MnPO4 in Pnma / r²SCAN / average volume per atom: 11 A^3/atom